Computed values

| compound | symmetry | method | density of electronic states at εF [per eV per atom] |
|---|---|---|---|
| Au2Al | Cmc2_1, no. 36 | r²SCAN | 0.18 |
| CaLaZn4 | Immm | r²SCAN | 0.71 |
| Ag2Au3In | Pmmn, no. 59 | r²SCAN | 0.28 |
| Ca3Cu2Sb3 | Cmcm, no. 63 | r²SCAN | 0.27 |